Sc2HfAl (P4/mmm) by r²SCAN → bulk modulus 82 GPa
CdSiN2 (Pna21) by r²SCAN → bulk modulus 190 GPa
Ca2BiSnO6 (R3) by r²SCAN → bulk modulus 133 GPa
Sc2HfZn3 (P4/mmm) by r²SCAN → bulk modulus 94 GPa